DFT results

Formula	Symmetry	Case	Theory	Result
MgZn2SeTe2	P3m1	+3.6% strain along the [0001] axis, no transverse cell relaxation	DFT (PBEsol)	energy relative to the unstrained structure 9.282 meV/atom; uniaxial stress (+ tensile, − compressive) 3.045 GPa
AgAlO2	P63/mmc	-1% biaxial strain in the (0001) plane	PET-OMAD-S (machine-learned potential)	energy relative to the unstrained structure 2.525 meV/atom; mean biaxial stress (tension positive) -3.769 GPa
Ag2HgSnS3Se	Cm	+2% uniaxial strain along [010]	DFT (PBEsol)	energy relative to the unstrained structure 1.253 meV/atom; uniaxial stress (+ tensile, − compressive) 0.809 GPa
cadmoselite (cadmium selenide)	-	-2.25% [11-20] uniaxial strain	DFT (PBEsol)	energy relative to the unstrained structure 2.022 meV/atom; uniaxial stress (+ tensile, − compressive) -0.979 GPa
In5As4Sb	I-4	+3.6% shear strain between [001] and [110]	DFT (PBEsol)	energy relative to the unstrained structure 3.835 meV/atom; shear stress σ_s 1.183 GPa
FeB-type titanium monosilicide	Pnma	(001) plane strained biaxially by -0.5%	SevenNet-l3i5 (machine-learned potential)	energy relative to the unstrained structure 0.689 meV/atom; mean biaxial stress (tension positive) -1.488 GPa
Ga2Se2Te	I4_1md	-3% strain along the [001] axis, no transverse cell relaxation	DFT (PBEsol)	energy relative to the unstrained structure 3.322 meV/atom; uniaxial stress (+ tensile, − compressive) -1.294 GPa
wurtzite InN	P63mc	-1.5% biaxial strain in the (10-10) plane	GFN1-xTB (tight binding)	energy relative to the unstrained structure 3.141 meV/atom; mean biaxial stress (tension positive) -1.953 GPa
InScAl3N5	R3m	+1.2% uniaxial strain along [0001]	r2SCAN+D3(BJ)+SOC	energy relative to the unstrained structure 1.867 meV/atom; uniaxial stress (+ tensile, − compressive) 4.137 GPa
K2NiF4-type dicalcium silicate	-	+4.5% [001]/[100] shear strain	rev-vdW-DF2	energy relative to the unstrained structure 7.159 meV/atom; shear stress σ_s 4.764 GPa
Sr2Ca2SbBiO	I4mm	-1% [001] uniaxial strain	DFT (r2SCAN)	energy relative to the unstrained structure 0.675 meV/atom; uniaxial stress (+ tensile, − compressive) -0.778 GPa
half-Heusler niobium iron antimonide	-	(001) plane strained biaxially by -3%	DFT (PBEsol)	energy relative to the unstrained structure 40.05 meV/atom; mean biaxial stress (tension positive) -12.86 GPa
tetragonal perovskite strontium hafnate	-	+3% biaxial (001) strain at constant perpendicular cell length	optB88-vdW	energy relative to the unstrained structure 24.80 meV/atom; mean biaxial stress (tension positive) 9.397 GPa
Sr2Sb2O2S3	C2/m	+2.4% biaxial (001) strain at constant perpendicular cell length	BEEF-vdW	energy relative to the unstrained structure 8.259 meV/atom; mean biaxial stress (tension positive) 2.359 GPa
Sc2CF2	R-3m	+2.25% biaxial (0001) strain at constant perpendicular cell length	PET-MAD-S 1.6+D3(BJ) (machine-learned potential)	energy relative to the unstrained structure 11.61 meV/atom; mean biaxial stress (tension positive) 6.121 GPa
magnesium metastannate	P2_1/m	-2.4% [010] uniaxial strain	BEEF-vdW	energy relative to the unstrained structure 5.114 meV/atom; uniaxial stress (+ tensile, − compressive) -4.908 GPa